When Ca2Fe2N3 (C2/m) (-0.8% uniaxial strain along [010]) is calculated with r²SCAN, the average DOS within approximately ±0.2 eV of the Fermi level is 0.656 states/eV per atom, the E(ε) − E(0) is 0.348 meV atom⁻¹ and the applied uniaxial stress (σ > 0 for tension) is -1.088 GPa. When tetragonal La₂PdPtGe₂N₂ (P4̄m2) (+0.8% axial strain in the [110] direction) is calculated with GGA-PBEsol, the calculated band gap E_g is 0.0 eV. We ran r²SCAN on tetragonal Ba₂Ag₄CuGe₃ (P4̄m2) (+1.5% equibiaxial strain in (001), other strain components zero) (remark: doubtful) and found that its average DOS within approximately ±0.2 eV of the Fermi level is 0.407 states/eV per atom. We ran GFN1-xTB (tight binding) on hexagonal WNb₂S₆ (P6̄m2) (remark: doubtful: it relaxed to a cell whose proportions differ from the given one's by over 8%) and found that its bulk modulus B is 62 GPa.